Computed values

When CrB-type LaGa is calculated with hybrid DFT (HSE06), the computed band gap is 0.00 eV.
When the point defect S(Se) (q = 0) (next to 3 Pb and 3 Sn) in rhombohedral Pb2Sn2SSe3 (R-3m) (pure-element reservoirs, 32-atom supercell) is calculated with DFT (PBEsol), the defect formation energy is 0.02 eV.
When a neutral W-on-Al antisite in W5AlN6 (P3m1) (48-atom cell, from the pure elements) is calculated with DFT (r2SCAN) (remark: doubtful), the defect formation energy is 2.74 eV.
We ran SevenNet-0 (machine-learned potential) on the point defect Ca(Bi) (q = 0) (next to 6 Bi, 4 Ca and 2 In) in tetragonal Ca2InBi5 (I4/mmm) (pure-element reservoirs, 32-atom supercell) and found that its defect formation energy is -1.15 eV.
We ran DFT (r2SCAN) on the (100) surface of orthorhombic ScZr2Co (Pnma) (12.3 Å thick film) and found that its work function is 3.50 eV.
We ran HSEsol on UHg2 (P6/mmm) and found that its density of states within about 0.2 eV of the Fermi level is 0.333 states/eV per atom, its spin polarisation near the Fermi level is 2.28 % and its largest spin moment on one atom is 2.708 μB.
When the point defect Zr(Hf) (next to 6 Fe, 6 Hf and 2 Rh) in monoclinic Hf6Fe5Rh (C2/m) (1 in every 12 substituted) is calculated with DFT (r2SCAN), the density of states within about 0.4 eV of the Fermi level is 0.496 states/eV per atom, the spin polarisation near the Fermi level is 39.04 %, the net spin moment of the cell is 2.955 μB and the largest spin moment on one atom is 0.939 μB.
When monoclinic LiRuO3 (C2/m) is calculated with SCAN+rVV10, the energy of formation is -1.47 eV per atom.
When the point defect Ti(Si) (q = 0) in tetragonal TiRh2Si (I4/mmm) (periodic cell with 32 atoms) is calculated with DFT (r2SCAN), the density of states within about 0.4 eV of the Fermi level is 0.427 states/eV per atom.
We ran TM on the (100) surface of orthorhombic HfSbTe (Immm) (7.7 Å thick film) and found that its work function is 4.26 eV.
When the (11-20) surface of hexagonal Ru2IrCo (P-6m2) (4.0 Å thick film) is calculated with hybrid DFT (HSE06), the net moment is 1.28 μB per atom.
We ran HSEsol on the (110) surface of CsCl-type YAl (12.6 Å thick film) and found that its density of states within about 0.2 eV of the Fermi level is 0.336 states/eV per atom.
When monoclinic Mg2CdZnO4 (Cm) is calculated with MACE-MPA-0 (machine-learned potential), the lowest optical phonon at the zone centre (negative if imaginary) is 73.86 cm⁻¹.
When tetragonal SrCa3Zr4O12 (P-42m) is calculated with TPSS (remark: doubtful: it includes the strain energy of another functional's geometry), the energy of formation is -3.32 eV per atom.
When the (0001) surface of VMo4 (R-3m) (8.9 Å film) is calculated with mBEEF, the density of states within about 0.2 eV of the Fermi level is 0.909 states/eV per atom.
When the point defect Hf(La) in rhombohedral LaY3O6 (R3) (1 in every 4 substituted) is calculated with hybrid DFT (HSE06), the computed widest gap near the Fermi level is 4.667 eV, the computed gap between filled and empty levels is 0.825 eV, the net spin moment of the cell is 1 μB and the largest spin moment on one atom is 0.202 μB.